Computed values

Calculations on N on O's site next to Ti on In's site in bixbyite In2O3 (Ia-3) (charge +3, C1 symmetry, local vibrational mode: the highest of 2 found about its light atoms, mainly a stretch of O-N) with PBEsol at r2SCAN's lattice (remark: its lab check passed, but had no case like this) yield a harmonic wavenumber of 1080 cm-1.

With rev-vdW-DF2, we obtain for the band of the symmetric Ti-F stretch of F bonded to three Ti (the higher in wavenumber of 2 such; one mode per cell) on TiN(111), with a full layer of F in the places of the next N (0.9 nm² cell) (remark: such values missed their lab check in r2SCAN+rVV10; an idealized termination) a harmonic wavenumber of 498 cm-1.